Calculated properties

## tetragonal MoPd4Pt4 (I4/mmm)
r2SCAN meta-GGA results
L* value: 88
redness (a*): 0.00
yellowness (b*): 0.00
CIELAB chroma C*: 0.00

## rhombohedral YCuS2 (R-3m)
HSE06 hybrid DFT results
calculated band gap: 2.96 eV

## monoclinic Y2Fe2CP2 (C2/m)
r2SCAN meta-GGA results
band center ε_3p − EF of occupied P states: -4.42 eV

## triclinic MgZnNiMnTi4O12 (P1)
r2SCAN+U results
elastic stiffness C24: 8.3 GPa
elastic stiffness C25: 1.4 GPa
elastic stiffness C26: -0.5 GPa
elastic stiffness C34: -17.4 GPa
elastic stiffness C35: -2.3 GPa
elastic stiffness C36: -1.5 GPa

## Ba3Ir4Ga4 (I-43m)
r2SCAN meta-GGA results
Vzz(Ba): -17.2 ×10²¹ V/m²
asymmetry parameter η of the Ba EFG tensor: 0.00
magnitude of e²qQ/h at the Ba site: 98.0 MHz
Ba NQR frequency ν_NQR (highest line): 49.0 MHz
Vzz(Ga): -11.5 ×10²¹ V/m²
asymmetry parameter η of the Ga EFG tensor: 0.00

## GeTeSe (C2/m)
r2SCAN+rVV10 results
plasma frequency ωp: 2.65 eV
Fermi velocity vF (rms): 3.94 ×10⁵ m/s
product of electrical resistivity ρ and carrier mean free path λ: 34.3 ×10⁻¹⁶ Ω m²
lowest plasma frequency ωp: 1.73 eV
maximum plasma frequency: 3.36 eV
ρλ product along the best axis: 26.8 ×10⁻¹⁶ Ω m²

## Na2Ni(SO4)2·4H2O (P21/c)
r2SCAN+U results
hole effective mass along the a axis: 9.5 m_0
effective hole mass parallel to b: 12 m_0

## tetragonal FrCaP (P4/nmm)
r2SCAN+rVV10 results
effective mass of electrons in the (001) plane: 0.41 m_0
me*[001]: 0.94 m_0